Simulation summary

Compound & Space group & System & Functional & Remark & Result \\
\hline
Y3In3ZrTe8 & R-3m & - & DFT-HSE06 & doubtful: it includes the strain energy of another functional's geometry & enthalpy of formation -1.13 eV/atom \\
HfTiSi4C6 & Cm & - & DFT-HSE06 & - & average volume per atom 11.6 A^3/atom \\
SnPbS2 & P-3m1 & - & DFT-PBEsol & - & average volume per atom 25.0 A^3/atom \\
YIn & R-3m & - & DFT (LDA) & - & DOS near EF (about ±0.4 eV) 0.544 states/eV per atom \\
ordered Mg0.5Hg0.5Te & Pmn2_1 & under 1 GPa pressure & DFT-r2SCAN & - & unit cell dimension a 4.590 angstrom; b lattice parameter 9.112 angstrom; c lattice constant 6.459 angstrom; D_calc 5.901 g cm⁻³; average nearest-neighbour interatomic distance 2.785 angstrom \\
BaAu & P63/mmc & - & DFT-r2SCAN & without LO-TO splitting & top zone-centre optical mode 134 cm-1 \\
CaCrO4 & I4_1/amd & under 10 GPa pressure & DFT-PBEsol & - & second-order elastic constant C11 241.0 GPa; second-order elastic constant C12 62.19 GPa; second-order elastic constant C13 78.39 GPa; second-order elastic constant C33 258.9 GPa; second-order elastic constant C44 35.09 GPa \\
Ca2Rh2Ag & Immm & - & DFT-r2SCAN & - & DOS near EF (about ±0.2 eV) 0.777 states/eV per atom \\
InGaAlAs3 & P3m1 & - & DFT-PBEsol & - & θD^el 304.3 K \\
ScAuS2 & R3m & - & DFT-r2SCAN & - & enthalpy of formation -1.28 eV/atom \\
Fr2Mn2BrCl5 & Amm2 & - & DFT-PBEsol & not the ground state & bulk modulus B 16 GPa \\
wurtzite ZnS & - & uniaxially strained by +2.25% along [1-100], zero transverse strain & DFT-r2SCAN & - & average nearest-neighbour interatomic distance 2.348 angstrom; minimum first-shell distance around Zn 2.348 angstrom; first-shell Zn bond distance (max.) 2.359 angstrom \\
CaSnN2 & I-42d & - & SOGGA & - & average volume per atom 15.4 A^3/atom \\
MnNi5 & Cmmm & - & r2SCAN+SOC & - & net magnetic moment μ 1.16 Bohr magnetons per atom \\
Sn2Pb3Se2Te3 & R3m & -1.6% uniaxial deformation along [1-100] & DFT-r2SCAN & - & average volume per atom 31.4 A^3/atom \\
HfTiWC2 & R3m & - & LAK & - & DOS near EF (about ±0.2 eV) 0.246 states/eV per atom \\
LaTaN2Te & P4mm & - & PET-OMat-S (machine-learned potential) & without LO-TO splitting & top zone-centre optical mode 548 cm-1 \\
Sn3SiS8 & P-4 & - & DFT-PBEsol & - & enthalpy of formation -0.41 eV/atom \\
Ta2V2WMn & P4mm & - & r2SCAN+rVV10 & - & enthalpy of formation -0.05 eV/atom \\
KHBr2 & R-3m & -3.6% uniaxial deformation along [1-100] & DFT-r2SCAN & - & average volume per atom 35.8 A^3/atom \\
ordered CdS0.25Se0.75 & R3m & (0001) plane strained biaxially by +2% & DFT-HSE06 & without LO-TO splitting & top zone-centre optical mode 270 cm-1 \\
Cu2CrScO4 & P2/m & in the Cu2CrGaO4 lattice & HSEsol & - & net magnetic moment μ 0.00 Bohr magnetons per atom \\
In6P3SbAs2 & C2/m & - & DFT-PBEsol & doubtful: the cell and its end members may not have kept one structure & E_mix (ref. In2PSb and In2PAs, both C2/m) 6.909 meV per atom \\
BaPtSn2 & R-3m & - & r2SCAN+SOC & - & DOS near EF (about ±0.2 eV) 0.361 states/eV per atom; mean magnitude of the group velocity on the Fermi surface 6.814 10⁵ m/s \\
Sn3TeSe5 & R3 & +1.5% biaxial strain in (0001), no Poisson relaxation & r2SCAN+rVV10 & - & energy relative to the unstrained structure 4.973 meV per atom; avg. in-plane stress (+ = tension) 1.864 GPa \\
ordered Sn0.125Ge0.75Si0.125 & P3m1 & under 1 GPa pressure & PET-MAD-S 1.6 (machine-learned potential) & without LO-TO splitting & top zone-centre optical mode 373 cm-1 \\
TaW3 & Immm & - & DFT (LDA) & - & enthalpy of formation -0.10 eV/atom \\
Ti3TaGe2 & P-3m1 & - & DFT-PBEsol & without LO-TO splitting & top zone-centre optical mode 306 cm-1 \\
ZrTiPt2Si2 & P-4m2 & - & DFT-PBEsol & - & θD^el 354.2 K \\
Mg2PtSi & P6_3/mmc & in the Mg2PtAl lattice & r2SCAN-L & - & DOS near EF (about ±0.2 eV) 0.246 states/eV per atom \\
ZnHg2S3 & Cc & - & DFT-PBEsol & - & average volume per atom 23.1 A^3/atom \\
In5P2As3 & I-4m2 & - & GFN1-xTB (tight binding) & - & bulk modulus B 58 GPa \\